Calculated properties

| formula | symmetry | case | theory | remark | substitution energy E_sub [eV] |
|---|---|---|---|---|---|
| orthorhombic BaP10 | Cmc21 | Pb substitutional on P (Pb_{P}) (site 6 of 8), 1 out of 60 | r²SCAN | - | 1.45 |
| orthorhombic hafnium titanate (HfTiO4) | Pnc2 | Sc substitutional on Ti (Sc_{Ti}), 1 out of 4 | PBEsol | - | 1.53 |
| orthorhombic InHg2CuS4 | Pmn21 | Ge substitutional on In (Ge_{In}), 1 out of 4 | PBEsol | - | 1.38 |
| monoclinic Zn3HgCd2Se6 | Cm | S substitutional on Se (S_{Se}) (next to 1 Cd, 2 Hg and 1 Zn), 1 out of 18 | PBEsol | - | -0.13 |
| L12 Ni3Ge | - | Bi substitutional on Ge (Bi_{Ge}), 1 out of 8 | PBEsol | - | 2.17 |
| Sc3InN4 | I4/mmm | Ge substituting for In, 1 in 4 | PBEsol | doubtful | 0.47 |
| Ir2AuZn4 | Cmmm | Cd substituting for Zn (11-fold site), 1 in 16 | PET-OMat-S (machine-learned potential) | - | 0.63 |
| α-vanadia | Pmmn | Ta substitutional on vanadium (Ta_{V}), 1 out of 8 | r²SCAN+rVV10 | doubtful: it includes the strain energy of another functional's geometry | -1.64 |
| tetragonal CuRh2Nb | P4/mmm | Pd substitutional on Cu (Pd_{Cu}), 1 out of 8 | vdW-DF2 | doubtful: it includes the strain energy of another functional's geometry | -0.26 |
| orthorhombic AlCu4Ca2Ge3 | C222 | Ag substitutional on Cu (Ag_{Cu}) (site 3 of 3), 1 out of 12 | PBEsol | - | 0.31 |
| Cd2Hg2SSe3 | R3m | Br substituting for Se (next to 3 Cd and 1 Hg), 1 in 12 | PET-OMAD-S (machine-learned potential) | - | -0.31 |
| monoclinic CrSc2C2 | C2/m | Nb substitutional on Sc (Nb_{Sc}) (4-fold site), 1 out of 12 | OFR2 | doubtful: it includes the strain energy of another functional's geometry | -0.06 |
| tetragonal GaCu2La2 | P4/mbm | Zn substitutional on Ga (Zn_{Ga}), 1 out of 6 | PBEsol | - | 0.64 |
| orthorhombic ZnHg7Te8 | Amm2 | Au substitutional on Hg (Au_{Hg}) (site 2 of 4), 1 out of 14 | r²SCAN | - | 0.64 |
| trigonal BiB2O4F | P32 | Ge substitutional on B (Ge_{B}) (next to 1 F and 3 O), 1 out of 6 | HSE06 | - | 4.63 |
| Mg7In | Fm-3m | Ga substituting for In, 1 in 8 | BEEF-vdW | - | -0.02 |